DFT results

formula & case & theory & remark & transition level above valence band (+2/0) [eV] & pressure coefficient of the transition level's height above the valence band (+2/0) [meV/GPa] & pressure coefficient of the transition level's depth below the conduction band (+2/0) [meV/GPa] \\
\hline
monoclinic HfO$_{2}$ & Ta$_\text{Hf}$-H$_\text{i}$, in its lowest form at each charge & HSE06 hybrid DFT & the pair may not be bound; not checked against measurements & 3.66 & 1 & -1 \\